Computed values

At the rev-vdW-DF2 level, trigonal Ag2 Se1 Sr1 Te1 (P3m1, trigonal) (ε_biax = +3% in the (10-10) plane) (remark: doubtful: the gap is so narrow that the bands may be crossed or inverted) shows a calculated minimum direct band gap of 0.072 eV.
At the AK13 level, triclinic C18H24N2O4 (P-1, triclinic) shows a calculated minimum direct band gap of 1.230 eV.